## BaRh2In intermetallic, slab model of the (10-10) surface, ca. 12 Å thick, in the ordered crystal's own setting
LDA results
density of states within about 0.2 eV of the Fermi energy: 0.742 states/eV per atom

## tetragonal Ta4PtNi intermetallic (P4/mcc, tetragonal)
HSE06 results
remark: doubtful: it includes the strain energy of another functional's geometry
ΔEf: -0.4 eV atom⁻¹